Computed values

At the DFT-PBEsol level, zinc at the niobium position (6-fold site) in Nb3Si2 in No. 127 (1 in 18) shows a DOS within ~0.4 eV of EF of 0.519 states/eV per atom.
According to DFT-HSE06, CaMg2Au3 in P4/mmm has a DOS within ~0.4 eV of EF of 0.317 states/eV per atom, a G_Hill of 35.25 GPa, a Young's modulus E in the Hill approximation of 90.72 GPa, an elastic stiffness c11 of 101.2 GPa, an elastic stiffness c12 of 49.17 GPa and an elastic stiffness c13 of 53.40 GPa.
According to PBEsol+SOC, neutral gold on the nickel site in TbNi4Au in No. 216 (24-atom cell) has a DOS within ~0.4 eV of EF of 1.718 states/eV per atom, a total spin moment per cell of 26.84 μ_B, a max. atomic spin moment ms of 5.843 μ_B and a maximum absolute site-resolved orbital moment m_orb of 1.231 μ_B.
According to DFT-r2SCAN, gold at the ruthenium position in RuFeIrSi in No. 216 (25% Au) has a DOS within ~0.4 eV of EF of 0.690 states/eV per atom, a spin polarization P close to the Fermi level of -42.57 %, a total spin moment per cell of 16.95 μ_B and a max. atomic spin moment ms of 3.192 μ_B.
According to HSE12s, LaRuIn in No. 157 has a DOS within ~0.4 eV of EF of 0.601 states/eV per atom.
At the OFR2 level, gold at the ruthenium position (site 2 of 3) in La2Ru5Si4 in No. 69 (20% Au) shows a DOS within ~0.4 eV of EF of 0.494 states/eV per atom.
At the DFT-r2SCAN level, LaPd6Cu6 in No. 12 shows a DOS within ~0.4 eV of EF of 0.307 states/eV per atom.
According to DFT-HSE06, antimony at the cobalt position in C15 NbCo2 in No. 227 (6.25% Sb) has a DOS within ~0.4 eV of EF of 0.734 states/eV per atom.
According to DFT-r2SCAN, ScPtGe in No. 62 has a DOS within ~0.4 eV of EF of 0.382 states/eV per atom.
According to DFT-HSE06, niobium at the zirconium position in Zr2Rh2Ag in No. 127 (1 in 12) has a DOS within ~0.4 eV of EF of 0.509 states/eV per atom.
At the DFT-r2SCAN level, a neutral strontium-site vacancy (18-fold site) in Sr5Ga9 in No. 12 (42-atom cell) shows a DOS within ~0.4 eV of EF of 0.362 states/eV per atom.
At the DFT-PBEsol level, IrGaAl4 in No. 70 shows a DOS within ~0.4 eV of EF of 0.317 states/eV per atom.
According to HSE06+D3(BJ), HfZrTaTe4Se2 in No. 8 has a DOS within ~0.4 eV of EF of 0.306 states/eV per atom and an energy relative to the composition-weighted average of HfZrTaTe6 and HfZrTaSe6 in their Cm forms of 3.349 meV per atom.
At the DFT-r2SCAN level, a neutral Ta vacancy (site 1 of 2) in TaNbC2 in P2/m (24-atom cell) shows a DOS within ~0.4 eV of EF of 0.294 states/eV per atom.
At the rev-vdW-DF2 level, IrGe2 in No. 225 shows a DOS within ~0.4 eV of EF of 0.469 states/eV per atom.
At the DFT-r2SCAN level, indium at the nickel position in L12 Ni3Fe in No. 221 (1 in 24) shows a DOS within ~0.4 eV of EF of 0.662 states/eV per atom, a spin polarization P close to the Fermi level of -57.29 % and a max. atomic spin moment ms of 3.214 μ_B.
According to TASK, a neutral Ca vacancy in SrCaZn2Si2 in P-3m1 (24-atom cell) has a DOS within ~0.4 eV of EF of 0.339 states/eV per atom.
According to MS2, strontium at the calcium position in CaPd6Bi in No. 123 (1 in 4) has a DOS within ~0.4 eV of EF of 0.566 states/eV per atom.
According to LDA (VWN), ζ′-Au5Sn has a DOS within ~0.4 eV of EF of 0.295 states/eV per atom.
At the DFT-HSE06 level, Ti3CN2 in No. 11 shows a DOS within ~0.4 eV of EF of 0.281 states/eV per atom.
At the HSEsol level, B19 VPt shows a DOS within ~0.4 eV of EF of 0.736 states/eV per atom.
At the DFT-HSE06 level, Rh5NiAl6 in Immm shows a DOS within ~0.4 eV of EF of 0.292 states/eV per atom.
At the DFT-HSE06 level, VPd in No. 62 shows a DOS within ~0.4 eV of EF of 0.843 states/eV per atom.
According to DFT-PBEsol, a neutral oxygen interstitial in MgVGaO4 in No. 74 (28-atom cell) has a DOS within ~0.4 eV of EF of 0.253 states/eV per atom, a spin polarization P close to the Fermi level of 76.33 %, a total spin moment per cell of 3.999 μ_B and a max. atomic spin moment ms of 1.464 μ_B.
At the optB88-vdW level, palladium at the platinum position in BaPtGe3 in No. 107 (1 in 5) shows a DOS within ~0.4 eV of EF of 0.348 states/eV per atom.
According to DFT-PBEsol, neutral platinum on the lanthanum site in La2Pt8P in No. 8 (33-atom cell) has a DOS within ~0.4 eV of EF of 0.504 states/eV per atom.
According to DFT (LDA), Pd6Al5 in No. 12 has a DOS within ~0.4 eV of EF of 0.391 states/eV per atom.
According to r2SCAN+SOC, neutral tin on the indium site (site 1 of 4) in In9Sn2Bi in No. 123 (24-atom cell) has a DOS within ~0.4 eV of EF of 0.490 states/eV per atom.
According to DFT (LDA), silver at the rhodium position (site 2 of 2) in Ir5Rh3 in No. 123 (8.33% Ag) has a DOS within ~0.4 eV of EF of 1.127 states/eV per atom.
According to DFT-r2SCAN, Ta3V2Pd in No. 65 has a DOS within ~0.4 eV of EF of 0.942 states/eV per atom and an energy relative to the composition-weighted average of V5Pd and Ta5Pd in their Cmmm forms of -1.228 meV per atom.
At the MS0 level, Ti4BiN2S in P-6m2 shows a DOS within ~0.4 eV of EF of 0.485 states/eV per atom.
According to DFT-PBEsol, a neutral H interstitial in Fe5Ga3 in Cmmm (32-atom cell) has a DOS within ~0.4 eV of EF of 0.877 states/eV per atom, a spin polarization P close to the Fermi level of -56.89 %, a total spin moment per cell of 38.05 μ_B and a max. atomic spin moment ms of 2.082 μ_B.